Relaxed structures from a DFT study of randomly placed Mn atoms on Mo sites in Mo (Im-3m); 3.0 per 100 lattice sites, begun with parallel moments

They can include metastable forms, forms that only their symmetry keeps from distorting, and reference structures, such as a clean host or a free molecule. Many lattices were held, and may come from another functional. Learned potentials proposed many of the starting structures, and made any amorphous part.

A periodic cell (6 Mn and 194 Mo atoms, net moment 12.2 μB), relaxed in PBEsol with the lattice free:
200
Lattice="-0.0007 12.4506 6.2249 -0.0004 6.2254 -12.4499 -15.5771 0.0009 0" pbc="T T T"
Mo -14.022 7.781 -10.895
Mo -10.904 7.78 -10.893
Mo -7.785 7.778 -10.894
Mo -4.671 7.781 -10.894
Mo -1.559 7.792 -10.894
Mo -12.461 6.227 -9.337
Mo -9.344 6.218 -9.336
Mo -6.223 6.215 -9.339
Mo -3.116 6.191 -9.334
Mo -0.008 6.224 -9.336
Mo -12.464 9.343 -9.335
Mo -9.344 9.339 -9.338
Mo -6.227 9.34 -9.333
Mo -3.116 9.333 -9.346
Mo -0.004 9.345 -9.337
Mo -6.227 12.456 -9.325
Mo -14.022 4.667 -7.776
Mo -10.899 4.661 -7.78
Mo -7.786 4.657 -7.775
Mo -4.671 4.66 -7.782
Mo -1.567 4.662 -7.779
Mo -14.02 7.779 -7.779
Mo -10.9 7.778 -7.778
Mo -7.787 7.775 -7.778
Mo -4.673 7.777 -7.777
Mo -1.561 7.78 -7.776
Mo -14.019 10.896 -7.78
Mo -10.901 10.898 -7.775
Mo -7.786 10.897 -7.775
Mo -4.671 10.895 -7.773
Mo -1.56 10.901 -7.781
Mo -14.026 14.01 -7.779
Mo -10.901 14.014 -7.782
Mo -7.784 14.01 -7.771
Mo -4.669 14.011 -7.776
Mo -1.561 14.012 -7.814
Mn -9.351 3.118 -6.222
Mo -3.126 3.115 -6.222
Mo 0 3.111 -6.223
Mo -12.459 6.222 -6.221
Mo -9.344 6.185 -6.224
Mo -6.237 6.223 -6.223
Mo -3.12 6.22 -6.22
Mo -0.002 6.228 -6.221
Mo -12.459 9.342 -6.22
Mo -9.345 9.327 -6.223
Mo -6.227 9.343 -6.215
Mo -3.115 9.34 -6.223
Mo -0.003 9.341 -6.22
Mo -12.46 12.457 -6.225
Mo -9.339 12.453 -6.218
Mo -6.228 12.456 -6.188
Mo -3.119 12.46 -6.217
Mo -0.002 12.454 -6.226
Mo -12.461 15.566 -6.229
Mo -9.346 15.566 -6.216
Mo -6.226 15.563 -6.22
Mo -3.115 15.568 -6.191
Mo -0.004 15.565 -6.227
Mo -14.023 4.669 -4.668
Mo -10.901 4.656 -4.672
Mo -7.788 4.663 -4.675
Mo -4.672 4.662 -4.666
Mo -1.566 4.663 -4.663
Mo -14.02 7.782 -4.665
Mo -10.901 7.782 -4.666
Mo -7.786 7.781 -4.666
Mo -4.673 7.779 -4.663
Mo -1.562 7.782 -4.653
Mo -14.022 10.9 -4.663
Mo -10.899 10.899 -4.653
Mo -7.784 10.902 -4.659
Mo -4.676 10.904 -4.657
Mo -1.563 10.901 -4.662
Mo -14.021 14.008 -4.663
Mo -10.9 14.008 -4.664
Mo -7.78 14.003 -4.655
Mo -4.674 14.011 -4.655
Mo -1.567 14.014 -4.67
Mo -14.023 17.118 -4.664
Mo -10.903 17.116 -4.678
Mo -7.786 17.114 -4.665
Mo -4.67 17.113 -4.661
Mo -1.563 17.118 -4.665
Mo -9.336 3.112 -3.154
Mo -12.469 3.115 -3.115
Mo -6.201 3.113 -3.118
Mn -3.118 3.117 -3.121
Mo -0.037 3.115 -3.111
Mo -12.464 6.23 -3.107
Mo -9.347 6.225 -3.114
Mo -6.226 6.233 -3.108
Mo -3.118 6.194 -3.108
Mo -0.007 6.224 -3.108
Mo -12.462 9.342 -3.105
Mo -9.34 9.345 -3.107
Mo -3.122 9.346 -3.105
Mo -0.004 9.342 -3.105
Mo -6.232 9.373 -3.104
Mn -6.235 12.442 -3.11
Mo -12.453 12.451 -3.11
Mo -9.312 12.455 -3.106
Mo -3.152 12.489 -3.106
Mo -0.016 12.457 -3.104
Mo -6.2 15.53 -3.109
Mo -12.467 15.563 -3.108
Mo -9.332 15.559 -3.073
Mn -3.11 15.576 -3.108
Mo -0.037 15.562 -3.11
Mo -14.026 1.563 -1.558
Mo -10.903 1.557 -1.565
Mo -7.783 1.56 -1.563
Mo -4.668 1.562 -1.564
Mo -1.563 1.564 -1.56
Mo -14.021 4.67 -1.559
Mo -10.906 4.672 -1.558
Mo -7.787 4.67 -1.56
Mo -4.672 4.665 -1.564
Mo -1.564 4.672 -1.554
Mo -14.028 7.785 -1.551
Mo -7.789 7.783 -1.554
Mo -7.788 10.903 -1.552
Mo -4.682 10.912 -1.557
Mo -14.023 14.013 -1.553
Mo -10.895 14.007 -1.551
Mo -7.781 14.007 -1.558
Mo -4.679 14.011 -1.556
Mo -1.571 14.013 -1.555
Mo -10.905 7.789 -1.55
Mo -4.673 7.787 -1.55
Mo -1.565 7.787 -1.517
Mo -14.015 10.904 -1.55
Mo -10.9 10.899 -1.516
Mo -1.564 10.899 -1.548
Mo -15.575 0.003 -0.002
Mo -12.461 0.002 -0.004
Mo -6.234 0.002 -0.005
Mo -3.115 0 0.001
Mo -12.463 3.117 -0.001
Mo -9.345 3.113 -0.014
Mo -6.226 3.117 -0.002
Mo -3.117 3.115 -0.034
Mo -0.005 3.118 -0.001
Mo -12.466 6.233 0.002
Mo -9.347 6.232 0.001
Mo -6.231 6.233 0.007
Mo -3.113 6.231 0.004
Mo -0.006 6.238 0.009
Mo -12.46 9.35 0.006
Mo -6.231 9.348 0
Mo -3.113 9.34 0.011
Mo -0.006 9.34 0.005
Mo -9.353 9.357 0.008
Mo -15.576 12.451 0.003
Mo -12.456 12.453 0.006
Mo -9.346 12.492 -0.001
Mo -6.24 12.453 -0.035
Mo -3.123 12.459 0
Mo -12.426 15.561 0
Mo -6.26 15.558 -0.004
Mo -7.789 14.01 1.542
Mo -14.025 4.676 1.554
Mo -10.905 4.682 1.557
Mo -7.787 4.672 1.557
Mo -4.668 4.675 1.557
Mo -1.558 4.708 1.557
Mo -14.052 7.791 1.558
Mo -10.913 7.823 1.557
Mo -7.783 7.789 1.559
Mo -4.637 7.788 1.56
Mn -1.559 7.781 1.558
Mo -13.991 10.9 1.558
Mn -10.902 10.904 1.552
Mo -7.822 10.903 1.554
Mo -4.68 10.902 1.555
Mo -1.553 10.866 1.557
Mo -14.02 14.009 1.553
Mo -10.903 13.979 1.552
Mo -4.671 14.014 1.555
Mo -1.566 14.006 1.557
Mo -12.463 6.233 3.11
Mo -9.346 6.233 3.114
Mo -3.112 6.235 3.111
Mo -0.008 6.238 3.108
Mo -12.462 9.349 3.105
Mo -9.348 9.348 3.107
Mo -6.231 9.344 3.112
Mo -3.113 9.35 3.121
Mo -0.005 9.339 3.106
Mo -12.459 12.448 3.106
Mo -9.35 12.453 3.1
Mo -6.227 12.452 3.1
Mo -3.116 12.49 3.11
Mo -0.004 12.455 3.111
Mo -10.903 10.897 4.628
Mo -14.017 10.901 4.669
Mo -7.789 10.896 4.666
Mo -4.673 10.9 4.672
Mo -1.559 10.896 4.667
Mo -9.345 12.45 6.219
